Simulation summary

When the point defect Pᵢ in tantalum disilicide (No. 180) (1 bar P2 atmosphere, in the absence of compound formation) is calculated with r²SCAN (remark: not checked against measurements), the log₁₀ ceq (dissolved P atoms per host atom, T = 100 °C) is -48.4, the log₁₀ ceq (dissolved P atoms per host atom, T = 400 °C) is -29.2 and the log₁₀ ceq (dissolved P atoms per host atom, T = 800 °C) is -20.2.

When interstitial P in Ta2N (P-31m) (P takes a site of N and pushes that atom out, under 1 bar of P2, if no compound forms) is calculated with RPBE on rescaled r2SCAN geometries (remark: not checked against measurements; the lowest interstitial has a host atom off its site, which may take a high barrier to reach; in the undisturbed crystal it would dissolve less, bind to vacancies more strongly and perhaps move faster), the log₁₀ ceq (dissolved P atoms per host atom, T = 100 °C) is -28.3, the log₁₀ ceq (dissolved P atoms per host atom, T = 400 °C) is -17.9 and the log₁₀ ceq (dissolved P atoms per host atom, T = 800 °C) is -13.1.

We ran RPBE on rescaled r2SCAN geometries on the point defect Pᵢ in Ru₂Al₃ (No. 139) (PH₃ and H₂ partial pressures of 1 bar each, compound formation neglected) (remark: not checked against measurements) and found that its log₁₀ ceq (dissolved P atoms per host atom, T = 100 °C) is -32.0, its log₁₀ ceq (dissolved P atoms per host atom, T = 400 °C) is -17.7 and its log₁₀ ceq (dissolved P atoms per host atom, T = 800 °C) is -11.0.

When the point defect Pᵢ in niobium disilicide (No. 180) (1 bar P2 atmosphere, in the absence of compound formation) is calculated with r2SCAN+rVV10 on rescaled r2SCAN geometries (remark: not checked against measurements), the log₁₀ ceq (dissolved P atoms per host atom, T = 100 °C) is -31.1, the log₁₀ ceq (dissolved P atoms per host atom, T = 400 °C) is -19.6 and the log₁₀ ceq (dissolved P atoms per host atom, T = 800 °C) is -14.2.